## amorphous SiO₂ with an amorphous HfO₂ overlayer, Hf atom (bonded to 7 O at 2.04 to 2.25 Å; 6.1 Å into the amorphous HfO2 from the interface) in a stack
PBEsol ΔSCF on HSE06 geometries results
remark: atoms' shifts narrowly missed their lab check; one small model of the interface; the frozen core made Hf's shifts 21% too large in test molecules
hafnium 4f binding energy minus its average over the interior of the amorphous HfO₂ layer: -0.01 eV
Hf 4f binding energy shift without final-state screening, measured from the average line inside the amorphous HfO₂: 0.02 eV
final-state contribution to the Hf 4f core-level shift relative to the mean line inside the amorphous HfO₂: -0.03 eV

## monoclinic HfO₂ in P2₁/c, H–Sn complex (Hᵢ–Sn_Hf), charge +1, atom: Hf with 7 O at 2.07 to 2.20 Å and 1 H at 2.39 Å, 2.4 Å from the defect
PBEsol ΔSCF on r2SCAN geometries results
remark: such values missed their lab check, which had only other elements; the frozen core may make Hf's shifts 10 to 20% too large
ΔEB(Hf 4f) relative to the perfect crystal: 0.34 eV